DFT results

r²SCAN with HSE06 band edges predicts that a Li vacancy in Li2Mg2(SO4)3 (space group Pbcn, No. 60) (remark: further charges may be stable) has an unpaired electron number in the q = 0 state of 1 and an unpaired electron number in the q = -1 state of 0.00.
r²SCAN+rVV10 with HSE06 band edges predicts that the H interstitial in Cu2MgSnTe4 (space group I-4, No. 82) (under the most favorable growth conditions for the defect) has a formation energy for EF in the middle of the band gap of 1.68 eV.
hybrid DFT (HSE06) predicts that the Al–La complex (Al_Zr–La_Zr) in monoclinic ZrO2 (remark: the host may rearrange around Al_Zr–La_Zr(0); shallow levels aren't counted) has a highest stable q of 0 e.
DFT (r2SCAN) predicts that a chemically disordered alloy of Mn0.75Nb0.25B2 (space group P6/mmm, No. 191) has a mean Nb–B NN distance of 2.40 angstrom and a mean Mn–B NN distance of 2.35 angstrom.
hybrid DFT (HSE06) gives SnGeSe2(110) surface (space group Pmc2_1, No. 26) (Se termination above Se and SnGe, from the bulk band edges) an ionization energy of 5.30 eV.
r²SCAN+rVV10 with HSE06 band edges predicts that a Co-for-Y substitution in CsYCdSe3 (space group Cmcm, No. 63) (under the most favorable growth conditions for the defect) has a formation energy for EF in the middle of the band gap of 1.07 eV.
r²SCAN with HSE06 band edges predicts that Ge vacancy in BeZnGe2As4 (space group I-4) (site 2b at 0 0 0.5, in the growth that favours it most) (remark: further charges may be stable) has a formation energy for EF in the middle of the band gap of 1.72 eV.
r²SCAN with HSE06 band edges predicts that interstitial Sb in Tb3Cu3Sb4 (space group I-43d) (remark: further charges may be stable; 4f levels left out) has a trap level Et − Ev (+/0) of 0.57 eV and a donor ionization energy (+/0) of 0.01 eV.
r²SCAN with HSE06 band edges gives the H interstitial in CaAl2O4 (space group P2_1/m, No. 11) (under the most favorable growth conditions for the defect) a formation energy for EF in the middle of the band gap of 1.92 eV.
DFT (r2SCAN) predicts that Zr3N(001) surface (space group Cmme, No. 67) (3 Zr termination above Zr3N2) has a displacement of surface zirconium atoms away from the middle of the slab of -0.12 angstrom.
DFT (r2SCAN) predicts that YCuAgIn(100) surface (space group F-43m, No. 216) (half a layer of CuAg termination above YIn) has a displacement of surface silver atoms away from the middle of the slab of -0.13 angstrom and a displacement of surface copper atoms away from the middle of the slab of -0.46 angstrom.
r²SCAN+rVV10 with HSE06 band edges predicts that a Sb vacancy in Al2SbAs (space group P-4m2, No. 115) (remark: further charges may be stable) has a photoluminescence linewidth at 300 K for recombination of a conduction-band electron with the defect in charge state +1 of 0.36 eV.
DFT (r2SCAN) predicts that Sc4AgGaAl2(10-11) surface (space group R-3m, No. 166) (half a layer of Al termination above Sc and Ga and, on the other side, half a layer of Al termination above Sc and Ag) has a mean surface excess energy per unit area of 1.50 J/m^2 and a tensile surface stress averaged over both faces and all in-plane directions of 1.1 N/m.
DD-RSH-CAM gives an O vacancy in LaCuOSe (space group P4/nmm, No. 129) (remark: further charges may be stable) a trap level Et − Ev (2+/+) of 1.16 eV, a trap depth Ec − Et (2+/+) of 2.13 eV, a trap level Et − Ev (+/0) of 2.19 eV and a donor ionization energy (+/0) of 1.10 eV.
r²SCAN+rVV10 gives Bi2InS4Cl(20-3) surface (space group C2/m, No. 12) (S termination above half a layer of Cl, S and Bi, from the bulk band edges) an electron affinity of 5.08 eV.
hybrid DFT (HSE06) predicts that CuB2C8N8 (space group C2/m, No. 12) has a computed energy band gap of an isolated layer of 4.75 eV.